Computed values

According to DFT (r2SCAN), V7Ge (space group Pm-3) has a calculated electronic band gap of 0.00 eV.
At the hybrid DFT (HSE06) level, rhombohedral Tl₃CrU₃S₈ (space group R3̄m, no. 166) shows a calculated electronic band gap of 0.00 eV.
At the hybrid DFT (HSE06) level, tetragonal Li₄SBr₂ (space group P4₁22, no. 91) shows a calculated electronic band gap of 4.19 eV.
According to hybrid DFT (HSE06), Cs2PbF6 (space group P-3m1) has a calculated electronic band gap of 5.80 eV.
According to hybrid DFT (HSE06), trigonal Rb₆OTe₂ (space group P3̄m1, no. 164) has a calculated electronic band gap of 2.53 eV.
According to r2SCAN+rVV10, trigonal IrSeBr (space group P3m1, no. 156) has a calculated electronic band gap of 1.39 eV.
According to r2SCAN+U, monoclinic iron metagermanate (FeGeO₃) (space group C2/c, no. 15) has a calculated electronic band gap of 1.38 eV.
According to hybrid DFT (HSE06), monoclinic C₁₀H₈ClN₃O₄ (space group P2₁, no. 4) has a calculated electronic band gap of 3.59 eV.
According to DFT (r2SCAN), monoclinic Hf₅TaC₄ (space group C2/m, no. 12) has a calculated electronic band gap of 0.00 eV.
According to hybrid DFT (HSE06), orthorhombic Zn₃Sn₂O₇ (space group Cmc2₁, no. 36) has a calculated electronic band gap of 2.99 eV.
At the DFT (r2SCAN) level, orthorhombic SrCa₅Au₆ (space group Cmmm, no. 65) shows a calculated electronic band gap of 0.00 eV.
At the DFT (r2SCAN) level, tetragonal CmTeF (space group P4/nmm, no. 129) shows a calculated electronic band gap of 1.04 eV.
At the hybrid DFT (HSE06) level, Na2BaSi4 (space group Ima2) shows a calculated electronic band gap of 1.56 eV.
At the hybrid DFT (HSE06) level, tetragonal ZnAmCl₄ (space group I4₁/a, no. 88) shows a calculated electronic band gap of 2.46 eV.
At the DFT (r2SCAN) level, hexagonal Ba₃LuRuIrO₉ (space group P6₃mc, no. 186) shows a calculated electronic band gap of 0.27 eV.
According to hybrid DFT (HSE06), tetragonal Cs₂TlI₅ (space group I4mm, no. 107) has a calculated electronic band gap of 1.15 eV.